First-principles data

PtAl2 (Fm-3m), fluorite-type structure, in compression along [111], other stresses relaxed by PBEsol -> compressive true stress σ_true at 0.8% compressive strain 1.06 GPa, compressive true stress σ_true at 2% compressive strain 2.54 GPa, compressive true stress σ_true at 4% compressive strain 5.24 GPa, compressive true stress σ_true at 6% compressive strain 8.13 GPa
indium monoarsenide (#216), under [111] uniaxial compressive stress by RPBE -> compressive true stress σ_true at 0.8% compressive strain 0.61 GPa, compressive true stress σ_true at 2% compressive strain 1.57 GPa, compressive true stress σ_true at 4% compressive strain 3.15 GPa, compressive true stress σ_true at 6% compressive strain 4.68 GPa, compressive true stress σ_true at 8% compressive strain 6.16 GPa, compressive true stress σ_true at 10% compressive strain 7.49 GPa
scandium trialuminide (#221), L1₂ structure, uniaxial-stress compression along [111] by r2SCAN -> compressive true stress σ_true at 0.8% compressive strain 1.64 GPa, compressive true stress σ_true at 2% compressive strain 4.22 GPa, compressive true stress σ_true at 4% compressive strain 8.72 GPa, compressive true stress σ_true at 6% compressive strain 13.5 GPa, compressive true stress σ_true at 8% compressive strain 18.8 GPa, compressive true stress σ_true at 10% compressive strain 24.7 GPa
niobium(III) nitride (#225), under [100] uniaxial compressive stress by PBEsol (remark: in r2SCAN the structure is unstable, or nearly so, even before it's strained) -> compressive true stress σ_true at 24% compressive strain 454.5 GPa, compressive true stress σ_true at 26% compressive strain 464.3 GPa, compressive true stress σ_true at 28% compressive strain 463.4 GPa, compressive true stress σ_true at 30% compressive strain 464.5 GPa
nickel monoaluminide (#221), under [100] uniaxial compressive stress by RPBE (remark: past the first instability in r2SCAN) -> compressive true stress σ_true at 10% compressive strain 17.0 GPa